DFT results

* reaction Ru(acac)2(CO)2* → Ru(acac)2(CO)* + CO* on Ru(0001) precovered with 12.6 Si per nm², 1.59 nm² cell, acac: acetylacetonate: rev-vdW-DF2 (remark: the layer has a lower arrangement that the search missed; the search may have missed a lower arrangement of the layer; DFT didn't follow the whole path) Ru-C distance in the transition state (breaking bond) 2.03 Å, magnitude of the transition state's imaginary frequency (rigid slab) 111 cm-1, net Bader charge on the adsorbate in the transition state -1.73 e